Task: estimate the DFT-r2SCAN result for the (110) facet of cubic Sc$_6$Ga$_2$O [Fm$\bar{3}$m, #225] (a half-occupied layer of Sc termination above Sc$_2$Ga$_2$O).
Answer: direction-averaged surface stress (tensile positive) 1.6 N/m

Q: What does DFT-r2SCAN give for the (001) surface of NdSeF [P4/nmm] (ending in Se over Nd) (remark: 4f levels left out)?
A: The direction-averaged surface stress (tensile positive) is 2.6 N/m.